Computed values

tetragonal HfO<sub>2</sub>; DFT (LDA) (remark: doubtful: it includes the strain energy of another functional's geometry); relative energy (fluorite-type polymorph taken as zero): -17.73 meV/atom
rutile-type ZrO2 in P42/mnm; MACE-MPA-0 (machine-learned potential); relative energy (fluorite-type polymorph taken as zero): -27.92 meV/atom